Simulation summary

Compound & Symmetry & Method & N(E_F) [per eV per atom] \\
\hline
intermetallic Ti3TaNi12 & P4/mmm, tetragonal & r2SCAN & 0.69 \\